First-principles data

crystal; space group; case; theory; remark; result
gaseous AlF3(CO); -; name: carbonyltrifluoroaluminium; ωB97M-V//ωB97X-D3(BJ); DFT may falsely share the charge between the ion's pieces; cation total energy change from the neutral's equilibrium geometry to its own (a weakly bound complex of fragments) -1.20 eV
GaP (gallium phosphide); -; boron substitutional on phosphorus, charge -2, no free-carrier scattering; HSE06 (partly with r²SCAN force constants) + T-matrix and Boltzmann transport; "the same calculation in r2SCAN missed its lab check on dopants that give free carriers; the defect's scattering is probably a little low"; "lattice thermal conductivity κ_L (300 K, 1e17 defects/cm³) 114 W/m-K; lattice thermal conductivity κ_L (300 K, 1e18 defects/cm³) 113 W/m-K; κ_L at 300 K with 1 × 10¹⁹ defects/cm³ 110 W/m-K; phonon thermal conductivity at 300 K and a defect density of 1 × 10²⁰ cm⁻³ 88.3 W/m-K; phonon thermal conductivity at 300 K and a defect density of 1 × 10²¹ cm⁻³ 46.2 W/m-K"
Co; P63/mmc; cleavage through a sheet of Ag on Co sites in the (0001) plane, 4.78 Ag per nm² or 1 per 4 primitive cells of the plane, neutral cell, cut between atomic planes 1.98 Å apart, with Ag on the relaxed surface after cleaving; PBEsol; -; electron work function (of the face with Ag) 5.06 eV
an adlayer of atomic Br on Rh(111); -; 1.01 nm² cell; optB88-vdW//rev-vdW-DF2; lies above a mixture of thinner and denser layers in rev-vdW-DF2; mean reaction energy per adsorbate for forming the adlayer from Br2(g), at 9.9 nm⁻² -1.33 eV
[Co(NH3)4(H2O)2]³⁺(aq) + NH3(aq) ⇌ [Co(NH3)5(H2O)]³⁺(aq) + H2O; -; -; PBE0-D3(BJ)/SMD//B3LYP-D4 with no outer waters; "the same calculation in ωB97M-V/SMD missed its lab check; the method's mean absolute error on like measurements is 8.8 log units"; log10 of the association constant at 25 °C 9.6
SiO2(101) (α-cristobalite) with a surface hydroxyl density of 4.9 nm⁻² in the form of single silanols; -; etch step (*O)3SiF + CH2F2(g) → (*O)2SiF2 + *OCH2F (CH2F2 breaking the Si-O back bond), 1.63 nm² cell; transition-state theory on rev-vdW-DF2//r²SCAN+rVV10; r2SCAN+rVV10 missed its lab check on barriers; "log10 of the rate per empty site in s⁻¹ for gas-phase reactant at 1 Torr crossing the barrier at 25 °C -36.6; log10 of the rate per empty site in s⁻¹ for gas-phase reactant at 1 Torr crossing the barrier at 250 °C -20.3; log10 of the rate per empty site in s⁻¹ for gas-phase reactant at 1 Torr crossing the barrier at 600 °C -11.3; common logarithm of the elementary-step rate constant in s⁻¹ at 25 °C, referenced to the adsorbed state -31.2; common logarithm of the elementary-step rate constant in s⁻¹ at 250 °C, referenced to the adsorbed state -12.8; common logarithm of the elementary-step rate constant in s⁻¹ at 600 °C, referenced to the adsorbed state -3.0"
ordinary Zn–O bond in the vicinity of the interface of amorphous Al2O3 on amorphous In3GaZn2O8; -; 0.6 Å into the amorphous In3GaZn2O8 from interface 2, total charge 0, reaction: Zn-O + H2 → Zn-H + H-O; HSE06; "one path at one site in one model; may include a change elsewhere in the stack; not checked against measurements"; activation energy of the reverse reaction 1.17 eV
gaseous TeBr(NH2)⁺; -; doublet, cation of: amidobromotellurium; ωB97X-D3(BJ); -; "zero-point vibrational energy 0.695 eV; min. harmonic vib. freq. 151 1/cm; largest harmonic wavenumber 3681 1/cm"
gas-phase reaction CH2F2 → CH2F + F; -; -; a collision-limit estimate on CCSD(T)//PBE0-D3(BJ) with Lindemann falloff; not checked against measurements; common logarithm of an upper bound to k in s⁻¹ at 300 °C, N2 bath gas at 100 Pa -30.7
HfO2; Pca21; Ti on Hf's site next to a vacancy of Hf, in the lowest form on its migration path; r²SCAN; "a rival form or path lies close; not checked against measurements"; "minimum eigenvalue of the elastic dipole tensor P(q = -4), electron chemical potential at the VBM (positive for a defect that expands the host) 4.9 eV; intermediate principal double-force moment of the defect (elastic dipole, positive = expansive), charge -4, Fermi level at the top of the valence band 11.8 eV; maximum eigenvalue of the elastic dipole tensor P_ij for q = -4 and E_F = E_VBM (positive = expansive) 15.9 eV"
Co-doped antipolar orthorhombic Pbca HfO2 with 3.12% Co on the cation sites and 1.56% charge-compensating O vacancies on the O sites; -; stress-free, one quasi-random Hf31CoO63 cell; r²SCAN+rVV10; -; "mean net Bader charge of Co 1.36 e; mean net Bader charge of Hf 2.73 e; mean net Bader charge of O -1.36 e"
silicon (100) surface (2×1) whose dimers each carry one hydrogen atom and one OH group, with all the groups on the same side of the row; -; "N atom (in a molecule with no bond to the surface; bonded to 2 H and C; accepting an H bond from O, donating an H bond to O) of intact adsorbed aniline, coverage 0.85 per nm²"; r²SCAN+rVV10; -; "distance from N to its nearest bonded H neighbour 1.01 Å; longest N–H bond 1.02 Å; d_N-C 1.41 Å; H-bond distance as acceptor, measured to the H on the donor O 1.73 Å; r(H···O) as hydrogen-bond donor 1.98 Å; height above the topmost non-hydrogen atom of the adsorbate-free surface 1.8 Å"